{"compound": "SrZr(BO₃)₂", "space_group": "R3̄, no. 148", "method": "r2SCAN with spin–orbit coupling", "hole-band spin splitting [meV]": 0.00, "valence-band spin-splitting strength α_v [eV Å]": 0.00, "spin-splitting energy ΔE (CB) [meV]": 0.00, "conduction band spin splitting parameter α_c [eV Å]": 0.00}
{"compound": "LiCSO₃F₃", "space_group": "P2₁/c, no. 14", "method": "r2SCAN with spin–orbit coupling", "hole-band spin splitting [meV]": 0.00, "valence-band spin-splitting strength α_v [eV Å]": 0.00, "spin-splitting energy ΔE (CB) [meV]": 0.00, "conduction band spin splitting parameter α_c [eV Å]": 0.00}
{"compound": "RaZnPH", "space_group": "P3m1", "method": "r2SCAN with spin–orbit coupling", "hole-band spin splitting [meV]": 0.00, "spin-splitting energy ΔE (CB) [meV]": 0.00}
{"compound": "Sr₁₀Mg₅WMo₄O₃₀", "space_group": "P1̄, no. 2", "method": "r2SCAN with spin–orbit coupling", "hole-band spin splitting [meV]": 0.00, "valence-band spin-splitting strength α_v [eV Å]": 0.00, "spin-splitting energy ΔE (CB) [meV]": 0.00, "conduction band spin splitting parameter α_c [eV Å]": 0.00}
{"compound": "ZnSnGe₂O₆", "space_group": "C2/c, no. 15", "method": "r2SCAN with spin–orbit coupling", "hole-band spin splitting [meV]": 0.00, "valence-band spin-splitting strength α_v [eV Å]": 0.00, "spin-splitting energy ΔE (CB) [meV]": 0.00, "conduction band spin splitting parameter α_c [eV Å]": 0.00}
{"compound": "RbCdF₃", "space_group": "R3̄c, no. 167", "method": "r2SCAN with spin–orbit coupling", "hole-band spin splitting [meV]": 0.00, "valence-band spin-splitting strength α_v [eV Å]": 0.00, "spin-splitting energy ΔE (CB) [meV]": 0.00, "conduction band spin splitting parameter α_c [eV Å]": 0.00}
{"compound": "Na(N₂H₄)₂(BH₄)", "space_group": "Cc, no. 9", "method": "r2SCAN with spin–orbit coupling", "hole-band spin splitting [meV]": 0.00, "spin-splitting energy ΔE (CB) [meV]": 0.00}
{"compound": "BaTiTeO₆", "space_group": "P3̄1c, no. 163", "method": "r2SCAN with spin–orbit coupling", "hole-band spin splitting [meV]": 0.00, "valence-band spin-splitting strength α_v [eV Å]": 0.00, "spin-splitting energy ΔE (CB) [meV]": 0.00, "conduction band spin splitting parameter α_c [eV Å]": 0.00}
{"compound": "monoclinic AlNbO4", "space_group": "C2/m", "method": "r2SCAN with spin–orbit coupling", "hole-band spin splitting [meV]": 0.00, "valence-band spin-splitting strength α_v [eV Å]": 0.00, "spin-splitting energy ΔE (CB) [meV]": 0.00, "conduction band spin splitting parameter α_c [eV Å]": 0.00}
{"compound": "CsTl2AcBr6", "space_group": "R3", "method": "r2SCAN with spin–orbit coupling", "hole-band spin splitting [meV]": 5, "valence-band spin-splitting strength α_v [eV Å]": 0.13, "spin-splitting energy ΔE (CB) [meV]": 280, "conduction band spin splitting parameter α_c [eV Å]": 1.1}
{"compound": "C₆H₁₆In₂N₂Se₅", "space_group": "C2/c, no. 15", "method": "r2SCAN with spin–orbit coupling", "hole-band spin splitting [meV]": 0.00, "valence-band spin-splitting strength α_v [eV Å]": 0.00, "spin-splitting energy ΔE (CB) [meV]": 0.00, "conduction band spin splitting parameter α_c [eV Å]": 0.00}
{"compound": "P₄O₃S₆", "space_group": "P2₁/m, no. 11", "method": "r2SCAN with spin–orbit coupling", "hole-band spin splitting [meV]": 0.00, "valence-band spin-splitting strength α_v [eV Å]": 0.00, "spin-splitting energy ΔE (CB) [meV]": 0.00, "conduction band spin splitting parameter α_c [eV Å]": 0.00}
{"compound": "SrBi2O3(TeO3)", "space_group": "R3", "method": "r2SCAN with spin–orbit coupling", "hole-band spin splitting [meV]": 6, "valence-band spin-splitting strength α_v [eV Å]": 0.13, "spin-splitting energy ΔE (CB) [meV]": 660}
{"compound": "BaAu₂SnS₄", "space_group": "I222, no. 23", "method": "r2SCAN with spin–orbit coupling", "hole-band spin splitting [meV]": 23, "valence-band spin-splitting strength α_v [eV Å]": 0.30, "spin-splitting energy ΔE (CB) [meV]": 7, "conduction band spin splitting parameter α_c [eV Å]": 0.26}
{"compound": "HfNAt", "space_group": "Pmmn", "method": "r2SCAN with spin–orbit coupling", "hole-band spin splitting [meV]": 0.00, "valence-band spin-splitting strength α_v [eV Å]": 0.00, "spin-splitting energy ΔE (CB) [meV]": 0.00, "conduction band spin splitting parameter α_c [eV Å]": 0.00}
{"compound": "C17H22O5S", "space_group": "P1", "method": "r2SCAN with spin–orbit coupling", "hole-band spin splitting [meV]": 1, "spin-splitting energy ΔE (CB) [meV]": 1}
{"compound": "Cs₃PbHg₂Cl₉", "space_group": "P3̄m1, no. 164", "method": "r2SCAN with spin–orbit coupling", "hole-band spin splitting [meV]": 0.00, "valence-band spin-splitting strength α_v [eV Å]": 0.00, "spin-splitting energy ΔE (CB) [meV]": 0.00, "conduction band spin splitting parameter α_c [eV Å]": 0.00}
{"compound": "Sr₂AcSbO₆", "space_group": "P2₁/c, no. 14", "method": "r2SCAN with spin–orbit coupling", "hole-band spin splitting [meV]": 0.00, "valence-band spin-splitting strength α_v [eV Å]": 0.00, "spin-splitting energy ΔE (CB) [meV]": 0.00, "conduction band spin splitting parameter α_c [eV Å]": 0.00}
{"compound": "Pb₂CdUO₈", "space_group": "Cmmm, no. 65", "method": "r2SCAN with spin–orbit coupling", "hole-band spin splitting [meV]": 0.00, "valence-band spin-splitting strength α_v [eV Å]": 0.00, "spin-splitting energy ΔE (CB) [meV]": 0.00, "conduction band spin splitting parameter α_c [eV Å]": 0.00}
{"compound": "Cs₂LiLuAs₂", "space_group": "Ibam, no. 72", "method": "r2SCAN with spin–orbit coupling", "hole-band spin splitting [meV]": 0.00, "valence-band spin-splitting strength α_v [eV Å]": 0.00, "spin-splitting energy ΔE (CB) [meV]": 0.00, "conduction band spin splitting parameter α_c [eV Å]": 0.00}
{"compound": "BaPb2GeCl8", "space_group": "P2/m", "method": "r2SCAN with spin–orbit coupling", "hole-band spin splitting [meV]": 0.00, "valence-band spin-splitting strength α_v [eV Å]": 0.00, "spin-splitting energy ΔE (CB) [meV]": 0.00, "conduction band spin splitting parameter α_c [eV Å]": 0.00}
{"compound": "CsPdH", "space_group": "Cmcm", "method": "r2SCAN with spin–orbit coupling", "hole-band spin splitting [meV]": 0.00, "valence-band spin-splitting strength α_v [eV Å]": 0.00, "spin-splitting energy ΔE (CB) [meV]": 0.00, "conduction band spin splitting parameter α_c [eV Å]": 0.00}
{"compound": "NaYCr₂O₈", "space_group": "I4̄m2, no. 119", "method": "r2SCAN with spin–orbit coupling", "hole-band spin splitting [meV]": 0.00, "spin-splitting energy ΔE (CB) [meV]": 0.00}
{"compound": "La₃CF₅", "space_group": "C2/c, no. 15", "method": "r2SCAN with spin–orbit coupling", "hole-band spin splitting [meV]": 0.00, "valence-band spin-splitting strength α_v [eV Å]": 0.00, "spin-splitting energy ΔE (CB) [meV]": 0.00, "conduction band spin splitting parameter α_c [eV Å]": 0.00}
{"compound": "C₇H₁₆N₂O", "space_group": "P2₁2₁2, no. 18", "method": "r2SCAN with spin–orbit coupling", "hole-band spin splitting [meV]": 0.00, "spin-splitting energy ΔE (CB) [meV]": 0.00}
{"compound": "ordered KI₀.₈Cl₀.₂", "space_group": "Immm, no. 71", "method": "r2SCAN with spin–orbit coupling", "hole-band spin splitting [meV]": 0.00, "valence-band spin-splitting strength α_v [eV Å]": 0.00, "spin-splitting energy ΔE (CB) [meV]": 0.00, "conduction band spin splitting parameter α_c [eV Å]": 0.00}
{"compound": "SrZnPoO", "space_group": "P63mc", "method": "r2SCAN with spin–orbit coupling", "hole-band spin splitting [meV]": 0.00, "spin-splitting energy ΔE (CB) [meV]": 34, "conduction band spin splitting parameter α_c [eV Å]": 1.3}
{"compound": "Cs₂CdI₃Cl", "space_group": "Immm, no. 71", "method": "r2SCAN with spin–orbit coupling", "hole-band spin splitting [meV]": 0.00, "valence-band spin-splitting strength α_v [eV Å]": 0.00, "spin-splitting energy ΔE (CB) [meV]": 0.00, "conduction band spin splitting parameter α_c [eV Å]": 0.00}
{"compound": "C₆H₇BrO₄", "space_group": "P1̄, no. 2", "method": "r2SCAN with spin–orbit coupling", "hole-band spin splitting [meV]": 0.00, "valence-band spin-splitting strength α_v [eV Å]": 0.00, "spin-splitting energy ΔE (CB) [meV]": 0.00, "conduction band spin splitting parameter α_c [eV Å]": 0.00}
{"compound": "SrTe₂", "space_group": "C2/c, no. 15", "method": "r2SCAN with spin–orbit coupling", "hole-band spin splitting [meV]": 0.00, "valence-band spin-splitting strength α_v [eV Å]": 0.00, "spin-splitting energy ΔE (CB) [meV]": 0.00, "conduction band spin splitting parameter α_c [eV Å]": 0.00}
{"compound": "C₅H₄CuN₃O", "space_group": "Pnma, no. 62", "method": "r2SCAN with spin–orbit coupling", "hole-band spin splitting [meV]": 0.00, "valence-band spin-splitting strength α_v [eV Å]": 0.00, "spin-splitting energy ΔE (CB) [meV]": 0.00, "conduction band spin splitting parameter α_c [eV Å]": 0.00}
{"compound": "C₆H₂Br₂ClF", "space_group": "P2₁/c, no. 14", "method": "r2SCAN with spin–orbit coupling", "hole-band spin splitting [meV]": 0.00, "valence-band spin-splitting strength α_v [eV Å]": 0.00, "spin-splitting energy ΔE (CB) [meV]": 0.00, "conduction band spin splitting parameter α_c [eV Å]": 0.00}